Calculated properties

[HSE06] (100)-oriented Pd₃Au₃Cu₂ surface (Immm, #71), 9.8 Å thin film: electronic density of states near the Fermi level (within about 0.2 eV) = 0.242 states/eV per atom